formula, space group, functional, theoretical smallest valence-to-conduction band separation at the same k-point [eV]
CsLi3F4, P4/nmm, HSE06, 8.17